Formula, Symmetry, Method, Density [g/cm³], Energy above competing phases [meV/atom], Cohesive energy [eV/atom], States at Fermi level [per eV per atom]
P2 Pd6 Pt9, R3̄, r2SCAN, 15.69, 62, 5.03, 0.53